Relaxed structures from a DFT study of these cases:
- H2 adsorbed on hydroxylated monoclinic ZrO2(-111), with 4.5 bridging OH per nm², carrying the product of O-H* + MoOF4 → O-MoOF3* + HF
- the reaction MoOF3* + H2 → MoHOF2* + HF on hydroxylated monoclinic ZrO2(-111), with 4.5 bridging OH per nm², carrying the product of O-H* + MoOF4 → O-MoOF3* + HF
- the reaction MoOF3* + H2 → MoHF3(OH)* on hydroxylated monoclinic ZrO2(-111), with 4.5 bridging OH per nm², carrying the product of O-H* + MoOF4 → O-MoOF3* + HF

They can include metastable forms and reference structures, such as a clean host or a free molecule. Learned potentials proposed many of the starting structures, and made any amorphous part.

A slab (F3H13MoO79Zr36), relaxed in r2SCAN+rVV10 with the first 45 atoms held:
132
Lattice="11.9703 0 0 -4.9808 11.1149 0 0 0 27.5" pbc="T T F"
H 0.136 2.003 6.001
H 6.455 5.707 6.001
H 0.808 9.414 6
H 7.439 2.71 6.131
H 1.79 6.416 6.131
H -3.862 10.115 6.135
O -0.314 2.757 6.399
O 6.005 6.461 6.4
O 0.357 10.167 6.4
O 7.946 3.331 6.665
O 2.297 7.037 6.664
O -3.355 10.739 6.665
O 10.665 0.424 7.316
O 5.014 4.129 7.315
O -0.636 7.834 7.316
O 4.15 0.677 7.63
O 8.146 0.699 7.563
Zr 9.684 2.355 7.648
O -1.501 4.382 7.631
O 2.496 4.404 7.561
Zr 4.033 6.059 7.648
O -3.154 8.109 7.562
O 4.819 8.087 7.63
Zr -1.617 9.764 7.648
Zr 3.741 2.632 8.046
Zr -1.91 6.337 8.046
Zr 4.411 10.042 8.046
Zr 6.226 0.108 8.101
Zr 0.575 3.813 8.1
Zr 6.894 7.518 8.101
O 1.75 2.014 8.175
O 8.07 5.719 8.178
O 2.42 9.424 8.178
Zr 0.501 0.4 8.405
Zr 6.821 4.106 8.405
Zr 1.17 7.811 8.405
O 5.89 2.14 8.743
O 0.24 5.845 8.743
O 6.559 9.55 8.743
O -0.659 2.231 9.026
O 5.661 5.936 9.027
O 0.01 9.641 9.027
O 8.57 3.07 9.241
O 2.919 6.775 9.241
O -2.731 10.48 9.24
O 3.799 3.02 9.977
O -1.857 6.708 9.986
O 4.474 10.426 9.993
O 6.69 0.194 10.318
O 1.021 3.901 10.311
O 7.353 7.596 10.325
O 0.236 0.315 10.545
O 6.569 4.022 10.546
O 0.911 7.727 10.543
Zr 5.552 2.029 10.832
Zr -0.088 5.742 10.841
Zr 6.225 9.444 10.867
O 4.245 0.464 11
O -1.405 4.168 11.044
O 4.917 7.873 11.013
Zr -0.277 2.334 11.172
Zr 6.039 6.042 11.183
Zr 0.39 9.752 11.166
Zr 8.628 3.558 11.273
Zr 2.971 7.266 11.259
Zr -2.682 10.965 11.252
O 4.094 5.434 11.416
O -1.559 9.133 11.407
O 9.743 1.733 11.452
Zr 8.446 0.14 11.592
Zr 2.771 3.871 11.565
Zr -2.878 7.57 11.578
O 1.785 1.879 11.853
O 8.106 5.561 11.908
O 2.452 9.287 11.884
O 7.296 1.997 12.09
O 1.65 5.703 12.094
O -3.993 9.404 12.101
O 4.524 2.889 12.416
O -1.114 6.597 12.432
O 5.218 10.29 12.477
O -0.218 2.809 13.208
O 6.093 6.549 13.208
O 0.442 10.237 13.183
O 3.342 7.353 13.389
O -2.302 11.068 13.38
O 8.987 3.637 13.526
O 8.121 0.071 13.688
O 2.451 3.761 13.66
O -3.209 7.466 13.678
Zr 1.556 1.758 14.004
Zr 2.181 9.196 14.024
Zr 7.843 5.491 14.052
O 0.251 0.171 14.191
Zr 7.617 2.081 14.23
O 6.543 3.891 14.198
O 0.934 7.597 14.24
Zr 2.143 5.81 14.307
Zr -3.547 9.498 14.312
Zr 4.546 3.275 14.358
Zr -1.07 7.009 14.364
Zr 5.298 10.638 14.477
O 5.752 1.476 14.711
Zr -1.18 3.699 14.802
O 0.182 5.242 14.775
O 4.171 5.234 14.793
Zr 4.971 7.248 14.81
O -1.475 8.944 14.78
O 6.499 8.909 14.835
Zr -0.686 10.956 14.783
O 9.617 1.566 15.058
O 3.317 1.758 15.116
O -2.33 5.503 15.129
O 3.994 9.147 15.076
O 0.538 2.613 15.638
O 6.704 6.254 15.735
O 1.053 9.991 15.726
O 2.976 6.851 16.022
O -2.688 10.548 16.008
O 7.836 2.569 16.433
H 2.531 7.596 16.442
H 1.619 10.47 16.354
H 1.818 0.144 16.451
H 7.163 6.605 16.502
H 0.532 2.445 16.582
F 10.687 0.197 16.691
F 10.364 3.293 16.803
Mo 9.096 1.475 16.978
O 8.141 0.083 17.144
H 5.392 8.376 17.333
H 5.081 7.738 17.569
F 9.576 1.803 18.731

A slab (F3H13MoO79Zr36), relaxed in r2SCAN+rVV10 with the first 45 atoms held:
132
Lattice="11.9703 0 0 -4.9808 11.1149 0 0 0 27.5" pbc="T T F"
H 0.136 2.003 6.001
H 6.455 5.707 6.001
H 0.808 9.414 6
H 7.439 2.71 6.131
H 1.79 6.416 6.131
H -3.862 10.115 6.135
O -0.314 2.757 6.399
O 6.005 6.461 6.4
O 0.357 10.167 6.4
O 7.946 3.331 6.665
O 2.297 7.037 6.664
O -3.355 10.739 6.665
O 10.665 0.424 7.316
O 5.014 4.129 7.315
O -0.636 7.834 7.316
O 4.15 0.677 7.63
O 8.146 0.699 7.563
Zr 9.684 2.355 7.648
O -1.501 4.382 7.631
O 2.496 4.404 7.561
Zr 4.033 6.059 7.648
O -3.154 8.109 7.562
O 4.819 8.087 7.63
Zr -1.617 9.764 7.648
Zr 3.741 2.632 8.046
Zr -1.91 6.337 8.046
Zr 4.411 10.042 8.046
Zr 6.226 0.108 8.101
Zr 0.575 3.813 8.1
Zr 6.894 7.518 8.101
O 1.75 2.014 8.175
O 8.07 5.719 8.178
O 2.42 9.424 8.178
Zr 0.501 0.4 8.405
Zr 6.821 4.106 8.405
Zr 1.17 7.811 8.405
O 5.89 2.14 8.743
O 0.24 5.845 8.743
O 6.559 9.55 8.743
O -0.659 2.231 9.026
O 5.661 5.936 9.027
O 0.01 9.641 9.027
O 8.57 3.07 9.241
O 2.919 6.775 9.241
O -2.731 10.48 9.24
O 3.798 3.018 9.977
O -1.858 6.706 9.988
O 4.473 10.426 9.994
O 6.69 0.195 10.319
O 1.021 3.901 10.312
O 7.354 7.596 10.323
O 0.235 0.314 10.546
O 6.57 4.022 10.545
O 0.911 7.727 10.543
Zr 5.552 2.028 10.83
Zr -0.089 5.742 10.843
Zr 6.225 9.443 10.868
O 4.246 0.464 11.006
O -1.405 4.168 11.047
O 4.915 7.874 11.01
Zr -0.277 2.333 11.172
Zr 6.041 6.041 11.176
Zr 0.39 9.751 11.168
Zr 8.628 3.558 11.275
Zr 2.97 7.265 11.257
Zr -2.683 10.962 11.254
O 4.094 5.435 11.415
O -1.56 9.132 11.404
O 9.74 1.733 11.451
Zr 8.446 0.139 11.593
Zr 2.77 3.872 11.566
Zr -2.878 7.57 11.581
O 1.784 1.877 11.855
O 8.106 5.56 11.91
O 2.451 9.285 11.886
O 7.292 1.999 12.095
O 1.651 5.703 12.097
O -3.994 9.402 12.103
O 4.533 2.897 12.413
O -1.11 6.601 12.435
O 5.217 10.292 12.477
O -0.222 2.802 13.207
O 6.103 6.556 13.194
O 0.44 10.229 13.185
O 3.341 7.349 13.387
O -2.309 11.062 13.383
O 8.975 3.637 13.522
O 8.121 0.07 13.69
O 2.451 3.758 13.66
O -3.209 7.461 13.681
Zr 1.551 1.752 14.007
Zr 2.179 9.197 14.03
Zr 7.844 5.498 14.056
O 0.249 0.166 14.209
Zr 7.617 2.083 14.232
O 6.545 3.897 14.257
Zr 2.147 5.806 14.315
O 0.94 7.591 14.259
Zr -3.552 9.491 14.324
Zr 4.542 3.265 14.355
Zr -1.067 7.004 14.37
Zr 5.293 10.632 14.479
O 5.75 1.472 14.702
Zr -1.178 3.695 14.803
O 0.188 5.234 14.775
O 4.176 5.224 14.798
Zr 4.97 7.251 14.782
O -1.472 8.939 14.774
O 6.484 8.895 14.794
Zr -0.69 10.949 14.785
O 9.608 1.57 15.061
O 3.315 1.754 15.117
O -2.321 5.489 15.119
O 3.988 9.148 15.089
O 0.54 2.615 15.637
O 6.699 6.302 15.748
O 1.05 9.993 15.728
O 3.009 6.851 16.026
O -2.679 10.542 16.009
O 7.832 2.579 16.446
H 2.57 7.599 16.447
H 1.616 10.469 16.358
H 1.832 0.128 16.473
H 6.586 5.665 16.461
H 0.522 2.391 16.57
F 10.686 0.21 16.694
F 10.364 3.288 16.805
Mo 9.093 1.479 16.982
O 8.137 0.089 17.145
H 0.565 1.05 18.266
H 1.201 1.412 18.413
F 9.58 1.799 18.735

A slab (F3H11MoO79Zr36), relaxed in r2SCAN+rVV10 with the first 45 atoms held:
130
Lattice="11.9703 0 0 -4.9808 11.1149 0 0 0 27.5" pbc="T T F"
H 0.136 2.003 6.001
H 6.455 5.707 6.001
H 0.808 9.414 6
H 7.439 2.71 6.131
H 1.79 6.416 6.131
H -3.862 10.115 6.135
O -0.314 2.757 6.399
O 6.005 6.461 6.4
O 0.357 10.167 6.4
O 7.946 3.331 6.665
O 2.297 7.037 6.664
O -3.355 10.739 6.665
O 10.665 0.424 7.316
O 5.014 4.129 7.315
O -0.636 7.834 7.316
O 4.15 0.677 7.63
O 8.146 0.699 7.563
Zr 9.684 2.355 7.648
O -1.501 4.382 7.631
O 2.496 4.404 7.561
Zr 4.033 6.059 7.648
O -3.154 8.109 7.562
O 4.819 8.087 7.63
Zr -1.617 9.764 7.648
Zr 3.741 2.632 8.046
Zr -1.91 6.337 8.046
Zr 4.411 10.042 8.046
Zr 6.226 0.108 8.101
Zr 0.575 3.813 8.1
Zr 6.894 7.518 8.101
O 1.75 2.014 8.175
O 8.07 5.719 8.178
O 2.42 9.424 8.178
Zr 0.501 0.4 8.405
Zr 6.821 4.106 8.405
Zr 1.17 7.811 8.405
O 5.89 2.14 8.743
O 0.24 5.845 8.743
O 6.559 9.55 8.743
O -0.659 2.231 9.026
O 5.661 5.936 9.027
O 0.01 9.641 9.027
O 8.57 3.07 9.241
O 2.919 6.775 9.241
O -2.731 10.48 9.24
O 3.798 3.019 9.977
O -1.858 6.706 9.987
O 4.473 10.426 9.994
O 6.69 0.194 10.319
O 1.021 3.901 10.312
O 7.354 7.596 10.323
O 0.236 0.314 10.546
O 6.57 4.022 10.545
O 0.911 7.727 10.543
Zr 5.552 2.028 10.83
Zr -0.089 5.742 10.843
Zr 6.224 9.444 10.868
O 4.246 0.464 11.006
O -1.405 4.168 11.048
O 4.915 7.874 11.011
Zr -0.277 2.333 11.172
Zr 6.041 6.042 11.176
Zr 0.39 9.751 11.168
Zr 8.628 3.558 11.274
Zr 2.97 7.265 11.258
Zr -2.683 10.962 11.254
O 4.094 5.435 11.415
O -1.56 9.132 11.404
O 9.741 1.734 11.45
Zr 8.446 0.14 11.593
Zr 2.771 3.872 11.566
Zr -2.878 7.57 11.581
O 1.785 1.877 11.855
O 8.106 5.561 11.909
O 2.451 9.285 11.886
O 7.292 1.999 12.094
O 1.651 5.703 12.098
O -3.994 9.402 12.103
O 4.532 2.897 12.413
O -1.109 6.602 12.435
O 5.217 10.293 12.477
O -0.221 2.801 13.208
O 6.103 6.556 13.194
O 0.439 10.228 13.186
O 3.34 7.35 13.388
O -2.309 11.062 13.383
O 8.974 3.638 13.52
O 8.121 0.07 13.69
O 2.45 3.757 13.66
O -3.209 7.461 13.68
Zr 1.551 1.752 14.007
Zr 2.179 9.197 14.03
Zr 7.843 5.499 14.055
O 0.25 0.165 14.209
Zr 7.618 2.082 14.233
O 6.545 3.896 14.255
Zr 2.146 5.806 14.315
O 0.94 7.591 14.26
Zr -3.552 9.49 14.323
Zr 4.542 3.265 14.354
Zr -1.068 7.003 14.371
Zr 5.292 10.634 14.479
O 5.749 1.471 14.7
Zr -1.182 3.694 14.801
O 0.188 5.233 14.776
O 4.175 5.224 14.797
Zr 4.969 7.251 14.783
O -1.473 8.939 14.775
O 6.483 8.896 14.794
Zr -0.69 10.949 14.786
O 9.609 1.572 15.059
O 3.315 1.754 15.117
O -2.322 5.489 15.118
O 3.988 9.15 15.089
O 0.539 2.611 15.64
O 6.7 6.301 15.748
O 1.05 9.993 15.728
O 3.011 6.852 16.026
O -2.679 10.543 16.009
O 7.832 2.577 16.44
H 2.574 7.6 16.447
H 1.615 10.469 16.359
H 1.829 0.133 16.463
H 6.599 5.673 16.47
H 0.52 2.425 16.58
F 10.686 0.22 16.695
F 10.366 3.291 16.804
Mo 9.094 1.479 16.985
O 8.138 0.089 17.146
F 9.56 1.82 18.737

A slab (F2H12MoO79Zr36), relaxed in r2SCAN+rVV10 with the first 45 atoms held:
130
Lattice="11.9703 0 0 -4.9808 11.1149 0 0 0 27.5" pbc="T T F"
H 0.136 2.003 6.001
H 6.455 5.707 6.001
H 0.808 9.414 6
H 7.439 2.71 6.131
H 1.79 6.416 6.131
H -3.862 10.115 6.135
O -0.314 2.757 6.399
O 6.005 6.461 6.4
O 0.357 10.167 6.4
O 7.946 3.331 6.665
O 2.297 7.037 6.664
O -3.355 10.739 6.665
O 10.665 0.424 7.316
O 5.014 4.129 7.315
O -0.636 7.834 7.316
O 4.15 0.677 7.63
O 8.146 0.699 7.563
Zr 9.684 2.355 7.648
O -1.501 4.382 7.631
O 2.496 4.404 7.561
Zr 4.033 6.059 7.648
O -3.154 8.109 7.562
O 4.819 8.087 7.63
Zr -1.617 9.764 7.648
Zr 3.741 2.632 8.046
Zr -1.91 6.337 8.046
Zr 4.411 10.042 8.046
Zr 6.226 0.108 8.101
Zr 0.575 3.813 8.1
Zr 6.894 7.518 8.101
O 1.75 2.014 8.175
O 8.07 5.719 8.178
O 2.42 9.424 8.178
Zr 0.501 0.4 8.405
Zr 6.821 4.106 8.405
Zr 1.17 7.811 8.405
O 5.89 2.14 8.743
O 0.24 5.845 8.743
O 6.559 9.55 8.743
O -0.659 2.231 9.026
O 5.661 5.936 9.027
O 0.01 9.641 9.027
O 8.57 3.07 9.241
O 2.919 6.775 9.241
O -2.731 10.48 9.24
O 3.796 3.018 9.977
O -1.861 6.703 9.99
O 4.473 10.424 9.991
O 6.684 0.189 10.312
O 1.022 3.9 10.313
O 7.357 7.596 10.324
O 0.237 0.312 10.545
O 6.569 4.024 10.544
O 0.911 7.727 10.543
Zr 5.555 2.03 10.833
Zr -0.091 5.74 10.844
Zr 6.232 9.438 10.854
O 4.246 0.462 11.017
O 4.918 7.877 11.014
O -1.403 4.166 11.059
Zr -0.276 2.334 11.173
Zr 6.041 6.039 11.178
Zr 0.386 9.748 11.169
Zr 8.624 3.549 11.281
Zr 2.97 7.265 11.257
Zr -2.684 10.963 11.257
O 9.743 1.727 11.44
O 4.094 5.436 11.414
O -1.565 9.133 11.405
Zr 8.429 0.153 11.576
Zr 2.771 3.871 11.568
Zr -2.878 7.569 11.59
O 1.784 1.874 11.861
O 8.109 5.554 11.918
O 2.454 9.289 11.885
O 7.294 1.995 12.081
O 1.651 5.703 12.099
O -4.001 9.407 12.114
O 4.531 2.9 12.409
O -1.106 6.612 12.433
O 5.225 10.307 12.459
O -0.224 2.777 13.213
O 6.104 6.555 13.194
O 0.439 10.213 13.191
O 3.337 7.349 13.386
O -2.326 11.06 13.394
O 8.985 3.608 13.525
O 8.134 0.077 13.678
O 2.449 3.753 13.661
O -3.212 7.463 13.686
Zr 1.546 1.759 14.018
Zr 2.178 9.189 14.026
Zr 7.84 5.485 14.059
O 6.555 3.885 14.249
O 0.249 0.172 14.309
Zr 7.657 2.063 14.289
Zr 2.148 5.799 14.318
O 0.945 7.588 14.282
Zr -3.546 9.49 14.341
Zr 4.556 3.257 14.351
Zr -1.067 6.994 14.372
Zr 5.27 10.646 14.413
O 5.751 1.461 14.689
Zr -1.19 3.675 14.811
O 0.185 5.224 14.757
O 4.18 5.22 14.789
Zr 4.972 7.253 14.78
O -1.468 8.934 14.777
O 6.476 8.904 14.802
Zr -0.684 10.953 14.789
O 9.69 1.523 15.124
O 3.319 1.752 15.117
O -2.324 5.484 15.106
O 3.989 9.161 15.077
O 0.552 2.642 15.664
O 6.697 6.301 15.749
O 1.079 10.008 15.739
O 3.029 6.853 16.025
O -2.635 10.538 16.031
O 7.87 2.572 16.357
H 2.588 7.6 16.446
H 1.643 10.475 16.371
H 1.906 0.16 16.468
H 6.58 5.662 16.46
H 0.427 2.336 16.566
F 10.344 3.395 16.833
H 10.772 0.914 16.995
Mo 9.153 1.576 17.146
O 8.458 0.039 17.241
F 9.402 2.066 18.907

A slab (F3H13MoO79Zr36), relaxed in r2SCAN+rVV10 with the first 45 atoms held:
132
Lattice="11.9703 0 0 -4.9808 11.1149 0 0 0 27.5" pbc="T T F"
H 0.136 2.003 6.001
H 6.455 5.707 6.001
H 0.808 9.414 6
H 7.439 2.71 6.131
H 1.79 6.416 6.131
H -3.862 10.115 6.135
O -0.314 2.757 6.399
O 6.005 6.461 6.4
O 0.357 10.167 6.4
O 7.946 3.331 6.665
O 2.297 7.037 6.664
O -3.355 10.739 6.665
O 10.665 0.424 7.316
O 5.014 4.129 7.315
O -0.636 7.834 7.316
O 4.15 0.677 7.63
O 8.146 0.699 7.563
Zr 9.684 2.355 7.648
O -1.501 4.382 7.631
O 2.496 4.404 7.561
Zr 4.033 6.059 7.648
O -3.154 8.109 7.562
O 4.819 8.087 7.63
Zr -1.617 9.764 7.648
Zr 3.741 2.632 8.046
Zr -1.91 6.337 8.046
Zr 4.411 10.042 8.046
Zr 6.226 0.108 8.101
Zr 0.575 3.813 8.1
Zr 6.894 7.518 8.101
O 1.75 2.014 8.175
O 8.07 5.719 8.178
O 2.42 9.424 8.178
Zr 0.501 0.4 8.405
Zr 6.821 4.106 8.405
Zr 1.17 7.811 8.405
O 5.89 2.14 8.743
O 0.24 5.845 8.743
O 6.559 9.55 8.743
O -0.659 2.231 9.026
O 5.661 5.936 9.027
O 0.01 9.641 9.027
O 8.57 3.07 9.241
O 2.919 6.775 9.241
O -2.731 10.48 9.24
O 3.798 3.015 9.982
O -1.852 6.719 9.989
O 4.475 10.442 9.981
O 6.684 0.2 10.31
O 1.025 3.899 10.32
O 7.352 7.582 10.314
O 0.238 0.321 10.544
O 6.574 4.025 10.546
O 0.909 7.724 10.539
Zr 5.547 2.03 10.834
Zr -0.093 5.746 10.853
Zr 6.227 9.44 10.859
O 4.242 0.463 11.017
O -1.406 4.174 11.035
O 4.917 7.868 11.006
Zr 0.396 9.748 11.141
Zr -0.271 2.334 11.179
Zr 6.043 6.039 11.178
Zr 2.975 7.26 11.249
Zr 8.632 3.567 11.27
Zr -2.69 10.953 11.268
O 4.092 5.428 11.41
O -1.546 9.136 11.429
O 9.747 1.744 11.463
Zr 8.447 0.148 11.576
Zr 2.771 3.865 11.578
Zr -2.879 7.575 11.582
O 1.794 1.865 11.872
O 8.117 5.571 11.914
O 2.458 9.288 11.857
O 7.298 2.006 12.089
O 1.652 5.701 12.103
O -3.999 9.394 12.057
O 4.534 2.892 12.429
O 5.188 10.279 12.447
O -1.107 6.613 12.454
O -0.204 2.854 13.201
O 6.102 6.531 13.196
O 0.476 10.266 13.156
O 3.347 7.354 13.375
O -2.323 11.032 13.446
O 8.993 3.659 13.529
O 8.135 0.08 13.678
O 2.451 3.753 13.677
O -3.182 7.496 13.696
Zr 1.547 1.745 14.021
Zr 2.222 9.188 14.002
O 0.205 0.192 14.102
Zr 7.845 5.506 14.059
Zr 7.646 2.103 14.223
O 6.552 3.902 14.226
O 0.932 7.621 14.217
Zr 2.141 5.813 14.305
Zr 4.545 3.269 14.373
Zr -1.073 7.067 14.391
Zr -3.587 9.499 14.366
Zr 5.277 10.643 14.441
O 5.783 1.49 14.707
O 6.42 8.892 14.723
Zr -0.58 10.962 14.723
Zr -1.165 3.734 14.798
O 4.172 5.23 14.779
O 0.183 5.285 14.8
Zr 4.968 7.257 14.781
O -1.48 9.027 14.923
O 9.624 1.585 15.049
O 3.331 1.705 15.108
O -2.321 5.535 15.128
O 3.978 9.15 15.092
O 0.54 2.631 15.635
O 6.702 6.301 15.742
O 1.141 9.995 15.686
O 2.992 6.859 16.008
O -3.394 10.222 16.243
H 1.714 10.455 16.322
O 7.84 2.561 16.446
H 2.555 7.609 16.428
H 7.182 6.684 16.481
H 0.543 2.398 16.566
H -4.161 10.658 16.635
F 10.743 0.222 16.655
F 10.36 3.318 16.79
Mo 9.123 1.485 16.967
O 8.197 0.075 17.137
H -1.445 10.821 17.083
H -0.727 11.015 17.222
F 9.627 1.803 18.714

A slab (F3H13MoO79Zr36), relaxed in r2SCAN+rVV10 with the first 45 atoms held:
132
Lattice="11.9703 0 0 -4.9808 11.1149 0 0 0 27.5" pbc="T T F"
H 0.136 2.003 6.001
H 6.455 5.707 6.001
H 0.808 9.414 6
H 7.439 2.71 6.131
H 1.79 6.416 6.131
H -3.862 10.115 6.135
O -0.314 2.757 6.399
O 6.005 6.461 6.4
O 0.357 10.167 6.4
O 7.946 3.331 6.665
O 2.297 7.037 6.664
O -3.355 10.739 6.665
O 10.665 0.424 7.316
O 5.014 4.129 7.315
O -0.636 7.834 7.316
O 4.15 0.677 7.63
O 8.146 0.699 7.563
Zr 9.684 2.355 7.648
O -1.501 4.382 7.631
O 2.496 4.404 7.561
Zr 4.033 6.059 7.648
O -3.154 8.109 7.562
O 4.819 8.087 7.63
Zr -1.617 9.764 7.648
Zr 3.741 2.632 8.046
Zr -1.91 6.337 8.046
Zr 4.411 10.042 8.046
Zr 6.226 0.108 8.101
Zr 0.575 3.813 8.1
Zr 6.894 7.518 8.101
O 1.75 2.014 8.175
O 8.07 5.719 8.178
O 2.42 9.424 8.178
Zr 0.501 0.4 8.405
Zr 6.821 4.106 8.405
Zr 1.17 7.811 8.405
O 5.89 2.14 8.743
O 0.24 5.845 8.743
O 6.559 9.55 8.743
O -0.659 2.231 9.026
O 5.661 5.936 9.027
O 0.01 9.641 9.027
O 8.57 3.07 9.241
O 2.919 6.775 9.241
O -2.731 10.48 9.24
O 3.8 3.02 9.976
O -1.857 6.708 9.987
O 4.475 10.427 9.993
O 6.69 0.196 10.319
O 1.021 3.901 10.311
O 7.353 7.595 10.323
O 0.236 0.314 10.546
O 6.57 4.022 10.545
O 0.91 7.728 10.543
Zr 5.552 2.029 10.831
Zr -0.089 5.743 10.842
Zr 6.224 9.444 10.867
O 4.245 0.464 11.003
O -1.406 4.169 11.043
O 4.917 7.873 11.011
Zr -0.276 2.334 11.172
Zr 6.04 6.04 11.177
Zr 0.389 9.754 11.171
Zr 8.629 3.558 11.273
Zr 2.97 7.267 11.256
Zr -2.682 10.963 11.255
O 4.094 5.435 11.413
O -1.559 9.132 11.409
O 9.743 1.734 11.453
Zr 8.446 0.14 11.592
Zr 2.771 3.872 11.564
Zr -2.878 7.569 11.579
O 1.786 1.877 11.853
O 8.107 5.561 11.91
O 2.451 9.289 11.88
O 7.295 1.997 12.092
O 1.651 5.704 12.094
O -3.994 9.403 12.1
O 4.527 2.892 12.413
O -1.113 6.598 12.434
O 5.216 10.286 12.481
O -0.218 2.811 13.206
O 6.098 6.55 13.199
O 0.438 10.234 13.191
O 3.34 7.356 13.381
O -2.299 11.064 13.387
O 8.985 3.639 13.526
O 8.123 0.071 13.689
O 2.447 3.761 13.657
O -3.207 7.468 13.68
Zr 1.554 1.757 14.002
Zr 2.186 9.196 14.022
Zr 7.842 5.492 14.054
O 0.248 0.172 14.185
Zr 7.619 2.081 14.232
O 6.543 3.894 14.207
O 0.936 7.593 14.238
Zr 2.143 5.81 14.304
Zr -3.549 9.498 14.314
Zr 4.544 3.274 14.354
Zr -1.069 7.012 14.367
Zr 5.298 10.639 14.48
O 5.752 1.476 14.714
Zr -1.18 3.7 14.8
O 0.182 5.243 14.778
O 4.172 5.235 14.775
Zr 4.969 7.247 14.787
O -1.475 8.945 14.802
O 6.499 8.909 14.836
Zr -0.683 10.956 14.804
O 9.613 1.569 15.058
O 3.314 1.761 15.108
O -2.332 5.505 15.129
O 3.999 9.143 15.082
O 0.536 2.613 15.637
O 6.691 6.269 15.744
O 1.074 9.975 15.715
O 3.001 6.855 16.017
O -2.717 10.547 16.014
H 1.776 0.14 16.448
O 7.832 2.567 16.435
H 2.561 7.602 16.438
H 1.629 10.442 16.361
H 7.172 6.661 16.478
H 0.51 2.424 16.577
F 10.704 0.236 16.698
F 10.362 3.298 16.802
Mo 9.098 1.48 16.984
O 8.152 0.083 17.151
H 4.801 0.814 17.352
H 4.326 0.265 17.53
F 9.567 1.822 18.737

A slab (F3H11MoO79Zr36), relaxed in r2SCAN+rVV10 with the first 45 atoms held:
130
Lattice="11.9703 0 0 -4.9808 11.1149 0 0 0 27.5" pbc="T T F"
H 0.136 2.003 6.001
H 6.455 5.707 6.001
H 0.808 9.414 6
H 7.439 2.71 6.131
H 1.79 6.416 6.131
H -3.862 10.115 6.135
O -0.314 2.757 6.399
O 6.005 6.461 6.4
O 0.357 10.167 6.4
O 7.946 3.331 6.665
O 2.297 7.037 6.664
O -3.355 10.739 6.665
O 10.665 0.424 7.316
O 5.014 4.129 7.315
O -0.636 7.834 7.316
O 4.15 0.677 7.63
O 8.146 0.699 7.563
Zr 9.684 2.355 7.648
O -1.501 4.382 7.631
O 2.496 4.404 7.561
Zr 4.033 6.059 7.648
O -3.154 8.109 7.562
O 4.819 8.087 7.63
Zr -1.617 9.764 7.648
Zr 3.741 2.632 8.046
Zr -1.91 6.337 8.046
Zr 4.411 10.042 8.046
Zr 6.226 0.108 8.101
Zr 0.575 3.813 8.1
Zr 6.894 7.518 8.101
O 1.75 2.014 8.175
O 8.07 5.719 8.178
O 2.42 9.424 8.178
Zr 0.501 0.4 8.405
Zr 6.821 4.106 8.405
Zr 1.17 7.811 8.405
O 5.89 2.14 8.743
O 0.24 5.845 8.743
O 6.559 9.55 8.743
O -0.659 2.231 9.026
O 5.661 5.936 9.027
O 0.01 9.641 9.027
O 8.57 3.07 9.241
O 2.919 6.775 9.241
O -2.731 10.48 9.24
O 3.8 3.019 9.978
O -1.857 6.707 9.988
O 4.473 10.426 9.991
O 6.69 0.197 10.317
O 1.022 3.902 10.313
O 7.354 7.596 10.323
O 0.236 0.315 10.544
O 6.569 4.02 10.547
O 0.91 7.728 10.543
Zr 5.553 2.03 10.834
Zr -0.089 5.742 10.843
Zr 6.226 9.442 10.862
O 4.246 0.464 11.001
O -1.405 4.167 11.047
O 4.916 7.873 11.01
Zr -0.276 2.333 11.173
Zr 6.039 6.04 11.178
Zr 0.388 9.752 11.167
Zr 8.627 3.557 11.277
Zr 2.97 7.268 11.259
Zr -2.682 10.965 11.253
O 9.742 1.731 11.449
O 4.093 5.435 11.415
O -1.559 9.133 11.409
Zr 8.442 0.14 11.585
Zr 2.772 3.871 11.568
Zr -2.878 7.569 11.582
O 1.786 1.878 11.855
O 8.105 5.561 11.909
O 2.448 9.29 11.884
O 7.296 1.994 12.103
O 1.651 5.704 12.098
O -3.995 9.405 12.1
O 4.528 2.889 12.419
O -1.112 6.598 12.436
O 5.212 10.288 12.467
O -0.216 2.801 13.208
O 6.093 6.547 13.199
O 0.44 10.243 13.184
O 3.338 7.362 13.385
O -2.305 11.068 13.382
O 8.983 3.636 13.514
O 8.128 0.072 13.687
O 2.448 3.759 13.663
O -3.212 7.469 13.679
Zr 1.556 1.76 14.007
Zr 2.175 9.198 14.032
Zr 7.836 5.492 14.053
O 0.244 0.177 14.198
Zr 7.643 2.067 14.243
O 6.554 3.884 14.212
O 0.935 7.595 14.247
Zr 2.141 5.808 14.308
Zr -3.556 9.501 14.315
Zr 4.558 3.274 14.36
Zr -1.07 7.005 14.37
Zr 5.281 10.657 14.453
O 5.771 1.479 14.735
Zr -1.202 3.679 14.793
O 0.185 5.233 14.795
O 4.174 5.234 14.774
Zr 4.967 7.26 14.787
O -1.475 8.943 14.784
O 6.487 8.913 14.819
Zr -0.685 10.952 14.788
O 9.667 1.591 15.053
O 3.32 1.762 15.119
O -2.335 5.498 15.116
O 3.987 9.161 15.088
O 0.512 2.581 15.655
O 6.688 6.276 15.74
O 1.048 9.992 15.727
O 3.004 6.855 16.018
O -2.698 10.552 16.006
H 1.607 10.524 16.322
H 1.805 0.149 16.446
F 7.864 2.742 16.372
H 2.561 7.598 16.445
H 7.163 6.645 16.489
H 0.756 2.725 16.571
F 10.616 0.074 16.754
F 10.279 3.332 16.796
O 7.956 0.316 17.11
Mo 9.24 1.434 17.09
O 9.604 1.735 18.704
